* iridium dioxide (P42/mnm), Mg interstitial migration: RPBE on r2SCAN geometries (remark: not checked against measurements; a structure wasn't relaxed in its final electronic state) dissolution energy of Mg at the rate-limiting saddle point (reference: bulk magnesium) -0.26 eV
* tantalum mononitride (P-62m), Li interstitial migration: PBEsol on r2SCAN geometries (remark: not checked against measurements; may not be converged with the cell's size) dissolution energy of Li at the rate-limiting saddle point (reference: bulk lithium) 5.74 eV
* hafnium diboride (P6/mmm), Zn interstitial migration: PBEsol on r2SCAN geometries (remark: not checked against measurements; may not be converged with the cell's size; a lower path may be missing) dissolution energy of Zn at the rate-limiting saddle point (reference: bulk zinc) 11.82 eV